Simulation summary

AgBi2NbO6 (space group #14) by r2SCAN meta-GGA → electron density of states mass 0.54 m_e, effective density of conduction states at 300 K 1e+19 per cm³, distance to the next conduction band 0.53 eV, hole mass 1.2 m_e, hole density of states mass 1.9 m_e, effective density of valence states at 300 K 6.4e+19 per cm³
Sc5RhIn4 (space group P4/mmm) by r2SCAN meta-GGA → resistivity times mean free path along worst axis 24.0 ×10⁻¹⁶ Ω m², spin polarisation of current -5 %
PtInF6 (space group #12) by r2SCAN+rVV10 → electron mass (at 3° from [10−1]) 1.2 m_e, electron mass (at 3° from [101]) 6.8 m_e
Ti3V2As3 (space group #193) by r2SCAN meta-GGA → magnetisation 0.049 T, spin polarisation at Fermi level -4 %
Sr4Ir6O19 (space group I23) by HSE06 hybrid DFT → electron density of states mass 0.86 m_e, effective density of conduction states at 300 K 2e+19 per cm³, hole mass 2.8 m_e, hole density of states mass 8.4 m_e, effective density of valence states at 300 K 6.1e+20 per cm³
NiPtAu2 (space group #160) by r2SCAN meta-GGA → mean Bader basin volume (Ni) 10.9 Å³, mean Bader basin volume (Pt) 16.8 Å³, mean Bader basin volume (Au) 17.2 Å³
tin(II) oxide (space group #57) by r2SCAN+rVV10 → nearest neighbours (Sn–O) 2.13 Å
CuSnTe2 (space group #10) by r2SCAN+rVV10 → states at the Fermi level per eV per atom of its element (Cu 3d) 0.10, states at the Fermi level per eV per atom of its element (Sn 5s) 0.21, states at the Fermi level per eV per atom of its element (Sn 5p) 0.058, states at the Fermi level per eV per atom of its element (Te 5s) 0.007, states at the Fermi level per eV per atom of its element (Te 5p) 0.32